α-cristobalite SiO2(101) slab bearing 4.9 single silanols (≡Si-OH) per square nanometer of surface, band of the Si-O stretch of OH bonded to Hf and Si (mixed with the torsion of OH bonded to Si; 2 modes per cell) at the reacting site before the step Hf-O-H* + InMe3 → Hf-O-InMe2* + CH4 (earlier: HfCl4 binds at O-H and loses Cl as HCl, then H2O replaces the grafted group's Cl with OH, releasing HCl (three times)), simulation cell of 1.6 nm² by r²SCAN+rVV10 (remark: such values missed their lab check in r2SCAN+rVV10) => mean harmonic wavenumber weighted by IR intensity 843 cm⁻¹, vibrational wavenumber in the harmonic approximation with hydrogen exchanged for deuterium 731 cm⁻¹